Calculated properties

Compound; Symmetry; Case; Functional; Remark; Result
HfGe2BiO8; I-4m2; (100) surface, 6.8 Å film; DFT (LDA); -; density of states within about 0.2 eV of the Fermi level 0.210 states/eV per atom
CaRuCoAs2 (calcium ruthenium cobalt arsenide); I-4m2; (100)-oriented surface, film thickness 4.0 Å; DFT (r2SCAN); -; "density of states within about 0.2 eV of the Fermi level 0.630 states/eV per atom; spin polarisation near the Fermi level 16.86 %; largest spin moment on one atom 1.207 μB"
fcc silver(311) surface; -; film thickness 4.9 Å; DFT (r2SCAN); -; density of states within about 0.2 eV of the Fermi level 0.260 states/eV per atom
V-Sn compound V7Sn; I4/mmm; (100)-oriented surface, film thickness 6.4 Å; DFT (PBEsol); -; density of states within about 0.2 eV of the Fermi level 1.603 states/eV per atom
W5Mo3; P4/mmm; (110) surface, 11.1 Å film; HSE12s; doubtful; density of states within about 0.2 eV of the Fermi level 0.593 states/eV per atom
Pd4Au5; Immm; -; mTASK; -; density of states within about 0.2 eV of the Fermi level 0.488 states/eV per atom
Nb2CSe2; R-3m; two-dimensional crystal, 2 layers thick; rVV10; -; density of states within about 0.2 eV of the Fermi level 0.243 states/eV per atom
Co-Ni compound Co3Ni8; C2/m; (100)-oriented surface, film thickness 11.3 Å; LDA (VWN); -; "density of states within about 0.2 eV of the Fermi level 1.366 states/eV per atom; spin polarisation near the Fermi level -70.83 %; largest spin moment on one atom 1.812 μB"
Mg-La compound MgLa2; P4/mmm; -; DFT (PBEsol); -; density of states within about 0.2 eV of the Fermi level 1.244 states/eV per atom
AuCu5Sn6; R-3; (11-20) surface, 7.2 Å film; DFT (r2SCAN); doubtful; density of states within about 0.2 eV of the Fermi level 0.603 states/eV per atom
Hf-Fe-Pt compound Hf4FePt; P4/mcc; (101)-oriented surface, film thickness 6.3 Å; DFT (PBEsol); -; density of states within about 0.2 eV of the Fermi level 1.137 states/eV per atom
Ni-Au compound NiAu2; I4/mmm; -; DFT (r2SCAN); -; "density of states within about 0.2 eV of the Fermi level 0.835 states/eV per atom; mean Fermi velocity 3.658 10⁵ m/s"